| Formula | System | Method | Remark | Result |
|---|---|---|---|---|
| bare (0001)-oriented cobalt surface | surface Co atom (bonded to 9 Co, and to Cl of the adsorbate; 0.1 Å above the adsorbate-free surface's top heavy atom; one of 2 alike) beside intact adsorbed MoO2Cl2, coverage = 1.19/nm2 | PBEsol ΔSCF on r2SCAN+rVV10 geometries | its lab check passed, but had no case like this; partly dissociated, with a bond stretched by over 18%; at best metastable, as a reacted form is lower; about the mean of a spin-split line | Co 2p3/2 core-level shift with respect to the substrate line -0.22 eV |
| CoSi₂(111) without adsorbates, its outer trilayer consisting of one Co plane between two Si planes | surface Co atom (bonded to H and 7 Si; 0.6 Å below the adsorbate-free surface's top heavy atom) beside reacted AlH3(NMe3) (split into C3H11AlN (on Co and Si) and H (on Co)), coverage = 0.91/nm2 | r2SCAN ΔSCF on r2SCAN+rVV10 geometries | its lab check passed, but had no case like this; other products may be lower | Co 2p3/2 core-level shift with respect to the substrate line -0.06 eV; initial-state contribution to the Co 2p3/2 core-level shift relative to the substrate peak 0.06 eV; relaxation contribution to the Co 2p3/2 chemical shift with respect to the substrate peak -0.12 eV |